Simulation summary

| formula | space group | theory | elastic shear modulus [GPa] | elastic modulus (E) [GPa] |
|---|---|---|---|---|
| V2TiO7 | No. 205 | r2SCAN+U | 38 | 96 |